Q: What does RPBE//rev-vdW-DF2 give for C2H4_ad → 2 CH2_ad on Al/Ru-terminated RuAl(110)?
A: The activation barrier relative to the adsorbed reactant is 1.43 eV and the apparent activation energy relative to the gas-phase reactant is 0.80 eV.